DFT results

HgPd$_5$As (#123) (structure optimized with r2SCAN) was studied in PBEsol + Boltzmann transport with a constant mean free path (remark: the same calculation in r2SCAN missed its lab check; a component's sign depends on the scattering that is assumed), where its ordinary weak-field Hall coefficient at 295 K (negative if electron-like) (field along a) equals 1.54 ×10⁻¹⁰ m³/C, its ordinary weak-field Hall coefficient at 295 K (negative if electron-like) (field along c) equals 1.04 ×10⁻¹⁰ m³/C and its ordinary weak-field Hall coefficient at 295 K (negative if electron-like) (averaged over directions) equals 1.37 ×10⁻¹⁰ m³/C.

HgCsBr$_3$ (#221) (structure optimized with r2SCAN) was studied in r2SCAN + Boltzmann transport with a constant mean free path (remark: this method missed its lab check; without dispersion, so weakly bound layers or chains may lie too far apart; the mean Hall coefficient's sign depends on the scattering that is assumed), where its ordinary weak-field Hall coefficient at 295 K (negative if electron-like) equals 73.0 ×10⁻¹⁰ m³/C.

AlPt$_2$ (#62) (DFT-r2SCAN optimised structure, b$_0$ < a$_0$ < c$_0$) was studied in r2SCAN+SOC + Boltzmann transport with a constant mean free path (remark: the same calculation in r2SCAN missed its lab check; a component's sign depends on the scattering that is assumed), where its ordinary weak-field Hall coefficient at 295 K (negative if electron-like) (field along a) equals 1.34 ×10⁻¹⁰ m³/C, its ordinary weak-field Hall coefficient at 295 K (negative if electron-like) (field along b) equals 4.49 ×10⁻¹⁰ m³/C, its ordinary weak-field Hall coefficient at 295 K (negative if electron-like) (field along c) equals -0.006 ×10⁻¹⁰ m³/C and its ordinary weak-field Hall coefficient at 295 K (negative if electron-like) (averaged over directions) equals 1.94 ×10⁻¹⁰ m³/C.

Within HSE06 + Boltzmann transport with a constant relaxation time, Ir$_4$LaB$_4$ (#86) (structure optimized with r2SCAN) (remark: the same calculation in r2SCAN missed its lab check on Hall coefficients for a constant mean free path; so anisotropic that a polycrystal's value can lie far from the mean) is found to have an ordinary weak-field Hall coefficient at 295 K (negative if electron-like) (field along a) of 6.30 ×10⁻¹⁰ m³/C, an ordinary weak-field Hall coefficient at 295 K (negative if electron-like) (field along c) of -24.9 ×10⁻¹⁰ m³/C and an ordinary weak-field Hall coefficient at 295 K (negative if electron-like) (averaged over directions) of -4.11 ×10⁻¹⁰ m³/C.

buckhornite (AuBiPb$_2$Te$_2$S$_3$) (geometry optimized at the r²SCAN level, axis convention a < c < b) was studied in LAK + Boltzmann transport with a constant relaxation time (remark: the same calculation in r2SCAN missed its lab check on Hall coefficients for a constant mean free path; without dispersion, so weakly bound layers or chains may lie too far apart; so anisotropic that a polycrystal's value can lie far from the mean; numerically unsure, as it hardly conducts in one direction), where its ordinary weak-field Hall coefficient at 295 K (negative if electron-like) (field along a) equals -6.46 ×10⁻¹⁰ m³/C, its ordinary weak-field Hall coefficient at 295 K (negative if electron-like) (field along b) equals 1.19 ×10⁻¹⁰ m³/C, its ordinary weak-field Hall coefficient at 295 K (negative if electron-like) (field along c) equals -35.1 ×10⁻¹⁰ m³/C and its ordinary weak-field Hall coefficient at 295 K (negative if electron-like) (averaged over directions) equals -13.5 ×10⁻¹⁰ m³/C.

Within r2SCAN+SOC + Boltzmann transport with a constant mean free path, MnP-type MoAs (Pnma) (r2SCAN structure, axes b < a < c) (remark: the same calculation in r2SCAN missed its lab check) is found to have an ordinary weak-field Hall coefficient at 295 K (negative if electron-like) (field along a) of -4.35 ×10⁻¹⁰ m³/C, an ordinary weak-field Hall coefficient at 295 K (negative if electron-like) (field along b) of -6.89 ×10⁻¹⁰ m³/C, an ordinary weak-field Hall coefficient at 295 K (negative if electron-like) (field along c) of 2.61 ×10⁻¹⁰ m³/C and an ordinary weak-field Hall coefficient at 295 K (negative if electron-like) (averaged over directions) of -2.88 ×10⁻¹⁰ m³/C.

Within LAK + Boltzmann transport with a constant relaxation time, Rh$_5$Sc$_3$B$_2$ (#127) (structure optimized with r2SCAN) (remark: the same calculation in r2SCAN missed its lab check on Hall coefficients for a constant mean free path; so anisotropic that a polycrystal's value can lie far from the mean) is found to have an ordinary weak-field Hall coefficient at 295 K (negative if electron-like) (field along a) of 5.04 ×10⁻¹⁰ m³/C, an ordinary weak-field Hall coefficient at 295 K (negative if electron-like) (field along c) of 12.1 ×10⁻¹⁰ m³/C and an ordinary weak-field Hall coefficient at 295 K (negative if electron-like) (averaged over directions) of 7.40 ×10⁻¹⁰ m³/C.

Ag$_3$O (#162) (structure optimized with r2SCAN) was studied in PBEsol + Boltzmann transport with a constant relaxation time (remark: the same calculation in r2SCAN missed its lab check on Hall coefficients for a constant mean free path; it has a gap, or nearly one, in some functional, so may be no metal; a component's sign depends on the scattering that is assumed), where its ordinary weak-field Hall coefficient at 295 K (negative if electron-like) (field along a) equals -23.2 ×10⁻¹⁰ m³/C, its ordinary weak-field Hall coefficient at 295 K (negative if electron-like) (field along c) equals -5.42 ×10⁻¹⁰ m³/C and its ordinary weak-field Hall coefficient at 295 K (negative if electron-like) (averaged over directions) equals -17.3 ×10⁻¹⁰ m³/C.

MoB (I41/amd) was studied in r2SCAN + Boltzmann transport with electron-phonon scattering (remark: this method missed its lab check on Hall coefficients for a constant mean free path), where its ordinary weak-field Hall coefficient at 295 K (negative if electron-like) (field along a) equals -1.39 ×10⁻¹⁰ m³/C, its ordinary weak-field Hall coefficient at 295 K (negative if electron-like) (field along c) equals -0.192 ×10⁻¹⁰ m³/C, its ordinary weak-field Hall coefficient at 295 K (negative if electron-like) (averaged over directions) equals -0.992 ×10⁻¹⁰ m³/C and its phonon-limited Hall mobility at 295 K (from the means over directions) equals 7.5 cm²/(V s).

Within HSE06 + Boltzmann transport with a constant relaxation time, Sn$_2$Sc (#141) (structure optimized with r2SCAN) (remark: the same calculation in r2SCAN missed its lab check on Hall coefficients for a constant mean free path; so anisotropic that a polycrystal's value can lie far from the mean) is found to have an ordinary weak-field Hall coefficient at 295 K (negative if electron-like) (field along a) of -3.09 ×10⁻¹⁰ m³/C, an ordinary weak-field Hall coefficient at 295 K (negative if electron-like) (field along c) of -0.851 ×10⁻¹⁰ m³/C and an ordinary weak-field Hall coefficient at 295 K (negative if electron-like) (averaged over directions) of -2.35 ×10⁻¹⁰ m³/C.

Pd$_3$B (#62) (r²SCAN meta-GGA geometry, axes labelled b, a, c from longest to shortest) was studied in PBEsol + Boltzmann transport with a constant mean free path (remark: the same calculation in r2SCAN missed its lab check), where its ordinary weak-field Hall coefficient at 295 K (negative if electron-like) (field along a) equals 0.655 ×10⁻¹⁰ m³/C, its ordinary weak-field Hall coefficient at 295 K (negative if electron-like) (field along b) equals 1.40 ×10⁻¹⁰ m³/C, its ordinary weak-field Hall coefficient at 295 K (negative if electron-like) (field along c) equals -5.53 ×10⁻¹⁰ m³/C and its ordinary weak-field Hall coefficient at 295 K (negative if electron-like) (averaged over directions) equals -1.16 ×10⁻¹⁰ m³/C.

Heusler AlScNi$_2$ (structure optimized with r2SCAN) was studied in HSE06 + Boltzmann transport with a constant relaxation time (remark: the same calculation in r2SCAN missed its lab check on Hall coefficients for a constant mean free path), where its ordinary weak-field Hall coefficient at 295 K (negative if electron-like) equals 0.801 ×10⁻¹⁰ m³/C.

Within HSE06 + Boltzmann transport with a constant mean free path, SnZnY (#194) (structure optimized with r2SCAN) (remark: the same calculation in r2SCAN missed its lab check) is found to have an ordinary weak-field Hall coefficient at 295 K (negative if electron-like) (field along a) of -21.1 ×10⁻¹⁰ m³/C, an ordinary weak-field Hall coefficient at 295 K (negative if electron-like) (field along c) of 1.30 ×10⁻¹⁰ m³/C and an ordinary weak-field Hall coefficient at 295 K (negative if electron-like) (averaged over directions) of -13.6 ×10⁻¹⁰ m³/C.

PtSrGe$_3$ (#107) (structure optimized with r2SCAN) was studied in HSE06 + Boltzmann transport with a constant mean free path (remark: the same calculation in r2SCAN missed its lab check), where its ordinary weak-field Hall coefficient at 295 K (negative if electron-like) (field along a) equals 0.336 ×10⁻¹⁰ m³/C, its ordinary weak-field Hall coefficient at 295 K (negative if electron-like) (field along c) equals 4.59 ×10⁻¹⁰ m³/C and its ordinary weak-field Hall coefficient at 295 K (negative if electron-like) (averaged over directions) equals 1.75 ×10⁻¹⁰ m³/C.

Within r2SCAN+SOC + Boltzmann transport with a constant relaxation time, KHg2 (Imma) (r2SCAN structure, axes a < b < c) (remark: the same calculation in r2SCAN missed its lab check on Hall coefficients for a constant mean free path) is found to have an ordinary weak-field Hall coefficient at 295 K (negative if electron-like) (field along a) of -4.09 ×10⁻¹⁰ m³/C, an ordinary weak-field Hall coefficient at 295 K (negative if electron-like) (field along b) of -1.97 ×10⁻¹⁰ m³/C, an ordinary weak-field Hall coefficient at 295 K (negative if electron-like) (field along c) of -2.39 ×10⁻¹⁰ m³/C and an ordinary weak-field Hall coefficient at 295 K (negative if electron-like) (averaged over directions) of -2.82 ×10⁻¹⁰ m³/C.

Zr3Cu4Si6 (I4/mmm) (r2SCAN structure) was studied in PBEsol + Boltzmann transport with a constant relaxation time (remark: the same calculation in r2SCAN missed its lab check on Hall coefficients for a constant mean free path; so anisotropic that a polycrystal's value can lie far from the mean), where its ordinary weak-field Hall coefficient at 295 K (negative if electron-like) (field along a) equals 2.83 ×10⁻¹⁰ m³/C, its ordinary weak-field Hall coefficient at 295 K (negative if electron-like) (field along c) equals 1.79 ×10⁻¹⁰ m³/C and its ordinary weak-field Hall coefficient at 295 K (negative if electron-like) (averaged over directions) equals 2.48 ×10⁻¹⁰ m³/C.

Within r2SCAN+SOC + Boltzmann transport with a constant relaxation time, Nb2Be17 (R-3m) (r2SCAN structure) (remark: the same calculation in r2SCAN missed its lab check on Hall coefficients for a constant mean free path) is found to have an ordinary weak-field Hall coefficient at 295 K (negative if electron-like) (field along a) of 4.76 ×10⁻¹⁰ m³/C, an ordinary weak-field Hall coefficient at 295 K (negative if electron-like) (field along c) of 1.08 ×10⁻¹⁰ m³/C and an ordinary weak-field Hall coefficient at 295 K (negative if electron-like) (averaged over directions) of 3.54 ×10⁻¹⁰ m³/C.

Within r2SCAN + Boltzmann transport with a constant mean free path, Ru$_6$Nb$_7$B$_8$ (#175) (structure optimized with r2SCAN) (remark: this method missed its lab check; a component's sign depends on the scattering that is assumed; the bands' parts of the mean Hall coefficient nearly cancel, so unequal scattering could change even its sign; so anisotropic that a polycrystal's value can lie far from the mean) is found to have an ordinary weak-field Hall coefficient at 295 K (negative if electron-like) (field along a) of 3.10 ×10⁻¹⁰ m³/C, an ordinary weak-field Hall coefficient at 295 K (negative if electron-like) (field along c) of -9.88 ×10⁻¹⁰ m³/C and an ordinary weak-field Hall coefficient at 295 K (negative if electron-like) (averaged over directions) of -1.23 ×10⁻¹⁰ m³/C.

Within HSE06 + Boltzmann transport with a constant mean free path, Ir$_3$ZrB$_4$ (#176) (structure optimized with r2SCAN) (remark: the same calculation in r2SCAN missed its lab check; so anisotropic that a polycrystal's value can lie far from the mean) is found to have an ordinary weak-field Hall coefficient at 295 K (negative if electron-like) (field along a) of -3.77 ×10⁻¹⁰ m³/C, an ordinary weak-field Hall coefficient at 295 K (negative if electron-like) (field along c) of 6.60 ×10⁻¹⁰ m³/C and an ordinary weak-field Hall coefficient at 295 K (negative if electron-like) (averaged over directions) of -0.312 ×10⁻¹⁰ m³/C.

Within LAK + Boltzmann transport with a constant relaxation time, molybdenum diarsenide (#12) (structure optimized with r2SCAN, axes chosen so that a > c > b) (remark: the same calculation in r2SCAN missed its lab check on Hall coefficients for a constant mean free path; a component's sign depends on the scattering that is assumed; so anisotropic that a polycrystal's value can lie far from the mean) is found to have an ordinary weak-field Hall coefficient at 295 K (negative if electron-like) (averaged over directions) of -0.270 ×10⁻¹⁰ m³/C.

La2Pd2Pb (P4/mbm) (r2SCAN structure) was studied in r2SCAN + Boltzmann transport with a constant relaxation time (remark: this method missed its lab check on Hall coefficients for a constant mean free path; the mean Hall coefficient's sign depends on the scattering that is assumed), where its ordinary weak-field Hall coefficient at 295 K (negative if electron-like) (field along a) equals 2.49 ×10⁻¹⁰ m³/C, its ordinary weak-field Hall coefficient at 295 K (negative if electron-like) (field along c) equals 0.236 ×10⁻¹⁰ m³/C and its ordinary weak-field Hall coefficient at 295 K (negative if electron-like) (averaged over directions) equals 1.74 ×10⁻¹⁰ m³/C.

Within LAK + Boltzmann transport with a constant mean free path, LuNiPb (P-62m) (r2SCAN structure) (remark: the same calculation in r2SCAN missed its lab check; so anisotropic that a polycrystal's value can lie far from the mean) is found to have an ordinary weak-field Hall coefficient at 295 K (negative if electron-like) (field along a) of 2.12 ×10⁻¹⁰ m³/C, an ordinary weak-field Hall coefficient at 295 K (negative if electron-like) (field along c) of 39.4 ×10⁻¹⁰ m³/C and an ordinary weak-field Hall coefficient at 295 K (negative if electron-like) (averaged over directions) of 14.6 ×10⁻¹⁰ m³/C.

Within r2SCAN + Boltzmann transport with a constant relaxation time, Al$_2$BaSi$_2$ (#62) (DFT-r2SCAN optimised structure, b$_0$ < a$_0$ < c$_0$) (remark: this method missed its lab check on Hall coefficients for a constant mean free path; its Fermi surface is small, so slight doping could change this greatly; the mean Hall coefficient's sign depends on the scattering that is assumed; so anisotropic that a polycrystal's value can lie far from the mean) is found to have an ordinary weak-field Hall coefficient at 295 K (negative if electron-like) (field along a) of -4.59 ×10⁻¹⁰ m³/C, an ordinary weak-field Hall coefficient at 295 K (negative if electron-like) (field along b) of -10.7 ×10⁻¹⁰ m³/C, an ordinary weak-field Hall coefficient at 295 K (negative if electron-like) (field along c) of -60.1 ×10⁻¹⁰ m³/C and an ordinary weak-field Hall coefficient at 295 K (negative if electron-like) (averaged over directions) of -25.1 ×10⁻¹⁰ m³/C.

In$_4$K (#139) (structure optimized with r2SCAN) was studied in PBEsol + Boltzmann transport with a constant mean free path (remark: the same calculation in r2SCAN missed its lab check; the mean Hall coefficient's sign depends on the scattering that is assumed; so anisotropic that a polycrystal's value can lie far from the mean), where its ordinary weak-field Hall coefficient at 295 K (negative if electron-like) (field along a) equals 2.12 ×10⁻¹⁰ m³/C, its ordinary weak-field Hall coefficient at 295 K (negative if electron-like) (field along c) equals 2.66 ×10⁻¹⁰ m³/C and its ordinary weak-field Hall coefficient at 295 K (negative if electron-like) (averaged over directions) equals 2.30 ×10⁻¹⁰ m³/C.